DFT results

- Sr2CuPAs in Cmc21: r2SCAN volume per atom 26.4 Å³ per atom
- CaPd$_3$Al$_2$ in P6/mmm: r2SCAN volume per atom 17.7 Å³ per atom
- HfZr$_3$Pd$_2$ in P4mm: PET-OMAD-S (machine-learned potential) volume per atom 19.3 Å³ per atom
- Mg$_3$HgSe$_2$Te$_2$ in Amm2: PBEsol volume per atom 30.1 Å³ per atom
- ZnMoN$_2$ in P6$_3$/mmc: MACE-MPA-0 (machine-learned potential) volume per atom 10.2 Å³ per atom
- ZrAgIn$_2$ in P4/mmm: PET-OMat-S (machine-learned potential) volume per atom 21.2 Å³ per atom
- Y$_6$NiBr$_{10}$ in P$\bar{1}$: MACE-MPA-0 (machine-learned potential) volume per atom 32.9 Å³ per atom
- VW$_2$Pd$_{12}$ in I4/m: PBEsol volume per atom 14.4 Å³ per atom